DFT results

At the GGA-PBEsol level, Al diffusion in the fcc Rh matrix, away from grain boundaries (remark: the same calculation in r2SCAN missed its lab check) shows an E<sub>m</sub> of the substitutional Al–Rh vacancy pair of 1.81 eV.